Li2MgSi in P-43m, Mg on Li's site, site 3d at 0.5 0 0 by HSE06 hybrid DFT → transition level above valence band (+1/0) 0.48 eV, transition level below conduction band (+1/0) 0.02 eV
VMo2S4 (001) surface in No. 12, outermost layer S, subsurface V by r2SCAN meta-GGA → work function 5.02 eV
Suzuki phase Na6CdCl8, self-trapped hole by r2SCAN meta-GGA → trapping energy 0.76 eV, level above valence band 2.57 eV, distortion energy 1.81 eV
Mn3Ru3ZnP4 in P-6m2, (0001) surface, ending in Ru3P3 over Mn3ZnP by r2SCAN meta-GGA → work function 5.13 eV
TiSnO4 in No. 109, Sb(Sn) by r2SCAN with HSE06 band edges → zero phonon line (hole capture at charge 0) 3.13 eV, relaxation energy (hole capture at charge 0) 0.80 eV, mean phonon energy (hole capture at charge 0) 77 meV, lower bound on the Huang Rhys factor (hole capture at charge 0) 10.4, classical barrier to nonradiative capture (hole capture at charge 0) 1.69 eV, emission peak if radiative (hole capture at charge 0) 2.33 eV
MgAl2TiO6 in No. 146, Co(Mg) by r2SCAN with HSE06 band edges → unpaired electrons (charge +3) 2, unpaired electrons (charge +2) 1, unpaired electrons (charge +1) 0.00, unpaired electrons (charge 0) 3, unpaired electrons (charge -1) 2
inverse spinel MgGa2O4 (100) surface in No. 91, outermost layer a half layer of Ga2O4, subsurface MgGa3O4, from the bulk band edges by r2SCAN meta-GGA → ionization energy 7.83 eV
ScxMn1−xS (x = 0.75) in No. 225, random alloy by r2SCAN meta-GGA → mean sizes of spin moments in atomic spheres (Mn) 4.18 μB
zinc-blende GaAs in No. 216, As(Ga) by HSE06 hybrid DFT → transition level above valence band (+2/+1) 0.49 eV, transition level below conduction band (+2/+1) 0.86 eV, transition level above valence band (+1/0) 0.85 eV, transition level below conduction band (+1/0) 0.49 eV
Zn2TeSe in P-4m2, F on Te's site, in the growth that favours it most by r2SCAN+rVV10 with HSE06 band edges → formation energy with Fermi level at valence band top (charge +1) 0.25 eV, formation energy with Fermi level at valence band top (charge 0) 1.87 eV, formation energy with Fermi level at valence band top (charge -1) 2.68 eV
BiRuSe in No. 14, O(Se), growth conditions most conducive to defect formation by r2SCAN with HSE06 band edges (remark: further charges may be stable) → formation energy with Fermi level at valence band top (charge 0) 2.20 eV, formation energy with Fermi level at valence band top (charge -1) 3.19 eV, formation energy with Fermi level at valence band top (charge -2) 4.27 eV
Mg2Ir5AlB2 (110) surface in No. 127, outermost layer a half layer of Al, subsurface MgIr2 by r2SCAN meta-GGA → work function 4.35 eV
γ-MnP4 (110) surface, outermost layer P, subsurface P, P, P and MnP2, from the bulk band edges by r2SCAN meta-GGA → ionization energy 5.25 eV
EuSi2 (001) surface in No. 141, outermost layer a half layer of Si, subsurface a half layer of Si and Eu by r2SCAN meta-GGA → outer atoms move out from slab middle (Si) 0.19 Å
Zr4Al3C6 in No. 194 by r2SCAN meta-GGA → nearest neighbours (Al–C) 1.93 Å, nearest neighbours (Zr–C) 2.29 Å
Pb2CdO2Cl2 (001) surface in No. 12, outermost layer Cl, subsurface Pb by r2SCAN+rVV10 → calculated gap at face 2.73 eV
Ba2HfTiO6 in No. 99, Hf(Ba) by r2SCAN with HSE06 band edges (remark: further charges may be stable) → zero phonon line (hole capture at charge +1) 3.56 eV, relaxation energy (hole capture at charge +1) 0.88 eV, mean phonon energy (hole capture at charge +1) 78 meV, lower bound on the Huang Rhys factor (hole capture at charge +1) 11.3, classical barrier to nonradiative capture (hole capture at charge +1) 2.03 eV, emission peak if radiative (hole capture at charge +1) 2.68 eV
ZnInGaO4 in No. 160, Mg(Ga), growth conditions most conducive to defect formation by r2SCAN with HSE06 band edges (remark: further charges may be stable) → formation energy with Fermi level in mid gap 0.72 eV
Zn3BeTe4 in P-43m, Te vacancy, in the growth that favours it most by r2SCAN+rVV10 with HSE06 band edges (remark: further charges may be stable) → formation energy with Fermi level at valence band top (charge +2) 1.04 eV, formation energy with Fermi level at valence band top (charge +1) 2.29 eV, formation energy with Fermi level at valence band top (charge 0) 2.64 eV, formation energy with Fermi level at valence band top (charge -1) 4.38 eV, formation energy with Fermi level at valence band top (charge -2) 5.80 eV
CuAu-ordered GaAs0.5P0.5, Mg(Ga), growth conditions most conducive to defect formation by r2SCAN with HSE06 band edges (remark: further charges may be stable) → formation energy with Fermi level at valence band top (charge -1) 1.26 eV
Rb2Mg5As4 in Cmcm, V on Mg's site, site 8f at 0 0.36 0.61 by r2SCAN+rVV10 with HSE06 band edges → emission width at 300 K (electron capture at charge +1) 0.29 eV
MgSc2S4 thiospinel, Cl(S), growth conditions most conducive to defect formation by r2SCAN with HSE06 band edges → formation energy with Fermi level at valence band top (charge +1) -1.69 eV, formation energy with Fermi level at valence band top (charge 0) 0.90 eV
BaSb2B2O7 in No. 155, O(i) by r2SCAN with HSE06 band edges (remark: further charges may be stable) → transition level above valence band (0/-2) 2.75 eV, transition level below conduction band (0/-2) 0.83 eV
clausthalite (PbSe), Pb(i) by r2SCAN+rVV10 with HSE06 band edges (remark: further charges may be stable) → transition level above valence band (+2/0) 0.69 eV, transition level below conduction band (+2/0) 0.03 eV